First-principles data

Cr2Ni5O8 [P-3, no. 147], (0001) slab | r2SCAN | ionization energy: 4.48 eV
Ca10As2S7 [P21/c, no. 14], (10-1) slab | r2SCAN | ionization energy: 3.77 eV
LaSb [P63/mmc, no. 194], (21-30) slab | r²SCAN+rVV10 | ionization energy: 3.92 eV
IrPbNaI6 [P312, no. 149], (0001) slab | r2SCAN | ionization energy: 5.87 eV